Simulation summary

formula  symmetry  method  calculated least direct gap [eV]
LiAgCo$_2$F$_8$  Cmmm  HSE06  0.90